Crystal	Symmetry	System	Functional	Result
Ir₅Pt₃	P4/mmm, no. 123	at 2.5 GPa	r²SCAN	V/N 15 Å³ per atom
2H-TaS₂	P6₃/mmc, no. 194	+3% [112̄0] uniaxial strain, lateral dimensions fixed	r2SCAN+D3(BJ)	mean distance to the closest neighbouring atom 2.464 angstrom; shortest center-to-vertex distance in the S coordination polyhedron 2.464 angstrom; longest S–X distance (X = first-shell neighbor) 2.487 angstrom